Simulation summary

MS2 run on rock-salt VN (space group Fm-3m) finished: density of states within about 0.2 eV of the Fermi energy = 0.793 states/eV per atom, avg. Fermi velocity vF = 4.259 10⁵ m/s
GGA-PBEsol run on YNi2B2C (space group I4/mmm), at 9 GPa finished: density of states within about 0.2 eV of the Fermi energy = 0.451 states/eV per atom
GGA-PBEsol run on TaVC (space group P3m1) finished: density of states within about 0.2 eV of the Fermi energy = 0.391 states/eV per atom, avg. Fermi velocity vF = 2.572 10⁵ m/s
GGA-PBEsol run on L12 MnPt3 (space group Pm-3m) finished: density of states within about 0.2 eV of the Fermi energy = 0.801 states/eV per atom, avg. Fermi velocity vF = 3.953 10⁵ m/s, spin polarisation near the Fermi level = 28.94 %, arithmetic mean of the Voigt and Reuss shear moduli = 104.4 GPa, polycrystalline Young's modulus (Hill) = 275.0 GPa, elastic stiffness coefficient c11 = 350.5 GPa
DFT-LDA run on NbN (space group P6_3mc) finished: density of states within about 0.2 eV of the Fermi energy = 0.299 states/eV per atom, avg. Fermi velocity vF = 3.214 10⁵ m/s
PW91 run on Zn2AsF (space group R3m), at a pressure of 15 GPa finished: density of states within about 0.2 eV of the Fermi energy = 0.113 states/eV per atom
GGA-PBEsol run on AuNi3Ag2Sn2 (space group Pmm2) finished: density of states within about 0.2 eV of the Fermi energy = 0.560 states/eV per atom
RPBE run on TmCd (space group Pm-3m), lattice fixed to that of TmZn (remark: doubtful) finished: density of states within about 0.2 eV of the Fermi energy = 4.380 states/eV per atom
r²SCAN run on Zr2Ti3N5 (space group C2/m), +2% [001] uniaxial strain finished: density of states within about 0.2 eV of the Fermi energy = 0.404 states/eV per atom, strain-induced change in total energy = 4.608 meV/atom, tension-positive uniaxial stress = 7.260 GPa
RPBE run on AgAuSn (space group I4/mmm), +3% [110] uniaxial strain finished: density of states within about 0.2 eV of the Fermi energy = 0.342 states/eV per atom
revPBE run on AlAg (space group Cmmm) finished: density of states within about 0.2 eV of the Fermi energy = 0.266 states/eV per atom, avg. Fermi velocity vF = 10.23 10⁵ m/s
r²SCAN run on Ni2SiGe (space group P4/mmm) finished: density of states within about 0.2 eV of the Fermi energy = 0.442 states/eV per atom
GGA-PBE run on Hf4CN3 (space group R-3m), +1% [0001] uniaxial strain finished: density of states within about 0.2 eV of the Fermi energy = 0.270 states/eV per atom
GGA-PBEsol run on Cd5SeTe4 (space group I4/mmm), -2% uniaxial strain along [110] finished: density of states within about 0.2 eV of the Fermi energy = 0.410 states/eV per atom, strain-induced change in total energy = 3.294 meV/atom, tension-positive uniaxial stress = -2.082 GPa
GGA-PBEsol run on Si5C4Ge (space group I-4m2), +0.5% [001] uniaxial strain finished: density of states within about 0.2 eV of the Fermi energy = 0.131 states/eV per atom, strain-induced change in total energy = 0.292 meV/atom, tension-positive uniaxial stress = 1.276 GPa
GGA-PBE run on Ba4MgCdSn2 (space group R-3m) finished: density of states within about 0.2 eV of the Fermi energy = 0.240 states/eV per atom
GGA-PBE run on Hf2CrN3 (space group P-3m1) (remark: not the ground state) finished: density of states within about 0.2 eV of the Fermi energy = 0.323 states/eV per atom, spin polarisation near the Fermi level = -10.84 %, maximum site-projected spin moment = 2.013 Bohr magnetons, intraband plasma frequency ωp (isotropic average) = 5.232 eV, basal-plane Drude plasma energy ħω_p = 5.361 eV, c-axis Drude plasma frequency = 4.964 eV
GGA-PBEsol run on ilmenite-type MnSnO3, +1.5% [11-20]/[0001] shear strain (remark: not the ground state; doubtful) finished: density of states within about 0.2 eV of the Fermi energy = 0.037 states/eV per atom, spin polarisation near the Fermi level = 86.56 %
rSCAN run on TaNbCo6 (space group P4/mmm), +4.5% uniaxial strain along [001] finished: density of states within about 0.2 eV of the Fermi energy = 0.949 states/eV per atom
LDA (VWN) run on PdAuAgIn (space group F-43m), (111) plane strained biaxially by +1.5% finished: density of states within about 0.2 eV of the Fermi energy = 0.320 states/eV per atom, avg. Fermi velocity vF = 11.55 10⁵ m/s
GGA-PBE run on KAlNb2O6 (space group P4/mmm) finished: density of states within about 0.2 eV of the Fermi energy = 0.203 states/eV per atom
GGA-PBE run on Hf2Ni2Sn (space group P4/mbm), under uniaxial strain of +2.25% in the [100] direction, other dimensions fixed finished: density of states within about 0.2 eV of the Fermi energy = 0.439 states/eV per atom, strain-induced change in total energy = 5.402 meV/atom, tension-positive uniaxial stress = 4.483 GPa
r²SCAN run on FePt2Pd (space group P4/mmm), lattice fixed to that of FePt2Ni finished: density of states within about 0.2 eV of the Fermi energy = 0.687 states/eV per atom, avg. Fermi velocity vF = 4.220 10⁵ m/s, spin polarisation near the Fermi level = -28.82 %, maximum site-projected spin moment = 3.468 Bohr magnetons
r²SCAN run on CuGaSe2 (space group Pmn2_1), (100) plane strained biaxially by +2% finished: density of states within about 0.2 eV of the Fermi energy = 0.028 states/eV per atom
GGA-PBEsol run on BaCaSb4 (space group Pm), (100) plane strained biaxially by -3% finished: density of states within about 0.2 eV of the Fermi energy = 0.270 states/eV per atom, strain-induced change in total energy = 10.90 meV/atom, mean in-plane stress σ∥ (positive = tensile) = -1.920 GPa
DFT-LDA run on In2GaAs2Sb (space group P3m1), +5.4% shear strain between [1-100] and [0001] finished: density of states within about 0.2 eV of the Fermi energy = 0.073 states/eV per atom
DFT-LDA run on RuTiS4 (space group Cmmm), at a pressure of 2.5 GPa finished: density of states within about 0.2 eV of the Fermi energy = 0.611 states/eV per atom
GGA-PBE run on Mo3Fe3Ga2 (space group R-3m) finished: density of states within about 0.2 eV of the Fermi energy = 0.706 states/eV per atom, spin polarisation near the Fermi level = 18.65 %, maximum site-projected spin moment = 2.105 Bohr magnetons
GGA-PBE run on Nb2PtCu (space group P4/mmm) finished: density of states within about 0.2 eV of the Fermi energy = 1.104 states/eV per atom
r²SCAN+rVV10 run on TiSnAs2S2 (space group Imm2) finished: density of states within about 0.2 eV of the Fermi energy = 0.511 states/eV per atom
GGA-PBE run on PdNi3Si2 (space group P-3m1), at a pressure of 3 GPa finished: density of states within about 0.2 eV of the Fermi energy = 0.546 states/eV per atom
vdW-DF-C09 run on TiCo (space group P-6m2) finished: density of states within about 0.2 eV of the Fermi energy = 1.335 states/eV per atom, avg. Fermi velocity vF = 2.249 10⁵ m/s